Simulation summary

r2SCAN ΔSCF on r2SCAN+rVV10 geometries run on bare Cu(111), surface Cu atom (bonded to 9 Cu, and to N of the adsorbate; 0.2 Å above the adsorbate-free surface's top heavy atom; one of 2 alike) beside the adsorbed product of the step Ti(NMe2)4 → Ti(NMe2)3* + NMe2*, coverage 1.14 per nm² (remark: its lab check passed, but had no case like this; the product may have lower forms) finished: Cu 2p3/2 binding energy (referenced to the Fermi level, calibrated to one measured line) = 932.45 eV, binding energy offset of the copper 2p3/2 photoemission peak from the substrate's own peak = -0.36 eV, initial-state contribution to the Cu 2p3/2 core-level shift relative to the substrate peak = -0.22 eV, final-state term of ΔEB(Cu 2p3/2) relative to the substrate peak = -0.14 eV